First-principles data

HSE predicts that Ta4ZrNbW2Co4 (Amm2) (+1.5% biaxial strain in the (001) plane, other dimensions held) has a density of electronic states g(E) within roughly 0.4 eV on either side of the Fermi level of 0.640 states/eV per atom, an E_strain of 9.710 meV/atom and a mean biaxial stress (tension positive) of 6.577 GPa.

SCAN+rVV10 predicts that ZnIn₂SnO₆ (R3̄, rhombohedral) has an atomic volume of 12.2 Å^3/atom.

HSE predicts that BaCuZnAl (R3m, rhombohedral) has a density of electronic states g(E) within roughly 0.2 eV on either side of the Fermi level of 0.428 states/eV per atom and a mean Fermi speed of 5.702 10⁵ m/s.

PET-MAD-S 1.6 (machine-learned potential) predicts that Y₂Au₂Ga (Cmmm, orthorhombic) (remark: without LO-TO splitting) has a maximum zone-center phonon frequency (no LO-TO splitting) of 175 cm-1.

PET-OMat-S (machine-learned potential) gives FeCo₄Ge₃ (P4/mmm, tetragonal) (remark: without LO-TO splitting) a maximum zone-center phonon frequency (no LO-TO splitting) of 255 cm-1.

r²SCAN gives RaS₂ (C2/c, monoclinic) (remark: doubtful) a me* of 0.51 m₀.

r2SCAN+SOC predicts that Zr2Nb2SnGe (Cmcm) has a formation energy from the elements of -0.59 eV per atom.

vdW-DF3-opt2 gives hafnium monosilicide (P6₃/mmc, hexagonal) (remark: doubtful: it includes the strain energy of another functional's geometry) an energy per atom referenced to the Pnma structure of 697.1 meV/atom.